DFT results

InSb2Te4 (Cmcm) | hybrid DFT (HSE06) | calculated band gap with spin-orbit coupling: 0.00 eV